formula, symmetry, method, electron effective mass m* [m_0]
Ca2Cu2US5, C2/m, r²SCAN, 3.70
PtC10N2H8Cl2F2, P-1, r2SCAN+rVV10, 3.10
PdPtCl6, C2/m, r2SCAN+rVV10, 1.80
Cr4O(PO4)2, P2_1/c, r2SCAN+U, 44.00
Ra2AcUO6, Fm-3m, r2SCAN+U, 0.45
Y3Ag4InS8, R-3m, r2SCAN+rVV10, 0.24
C32H36AsClNO4Rh, P1, r2SCAN+rVV10, 13.00
NaSrNb2O6F, I-4m2, r²SCAN, 0.57
RaIn2Po4, I422, r2SCAN+rVV10, 0.21
Zn2InVO6, C2/c, r²SCAN, 1.60
P4S10, P-1, r2SCAN+rVV10, 2.50
AgNO3, R3c, r²SCAN, 1.50
C9H16B10N2, P-1, r2SCAN+rVV10, 3.30
Ba2YTaS6, Fm-3m, r2SCAN+rVV10, 0.35
CsK2BP2, C2/c, r2SCAN+rVV10, 0.56
Sm3Ga5O12, Ia-3d, r²SCAN, 0.35